Computed values

With r2SCAN+rVV10, we obtain for 2H-MoS2 (P63/mmc) with Re on 12.5% of the Mo sites (2.3×10²¹ cm⁻³) (bulk layered crystal, periodic array of neutral dopants, at the undoped r2SCAN+rVV10 lattice) (remark: not checked against measurements; rough, as the carriers share unlike valleys) an average linear lattice strain if the cell were allowed to relax of -0.102 %, a strain along the c axis if the cell were allowed to relax of -0.521 %, a lattice strain perpendicular to the c axis upon cell relaxation of 0.108 %, a fractional lattice constant change divided by dopant number density of -0.44 Å^3 and a computed bandgap variation arising from impurity-induced lattice strain alone of -0.030 eV. With DFT-r2SCAN, we obtain for bulk InAs (F-43m) in which 3.12% of the indium sites are occupied by tin (impurity density 5.6×10²⁰ cm⁻³) (neutral dopants in a periodic supercell, undoped r2SCAN+rVV10 lattice parameters) (remark: not checked against measurements; rough, as the carriers share unlike valleys) an average linear lattice strain if the cell were allowed to relax of 0.182 %, a fractional lattice constant change divided by dopant number density of 3.27 Å^3 and a computed bandgap variation arising from impurity-induced lattice strain alone of -0.030 eV.